compound	space group	case	functional	result
orthorhombic NbTa2Ge6	C222, orthorhombic	-	PBE+rVV10L	electronic density of states near the Fermi level (within about 0.4 eV) 0.346 states/eV per atom
(110)-oriented fcc silver surface	-	film thickness 8.8 Å	PBE	average nearest-neighbor distance ⟨dNN⟩ 2.870 Å; film thickness t from the outermost nuclear positions 7.163 Å; minimum nearest-neighbour distance 2.868 Å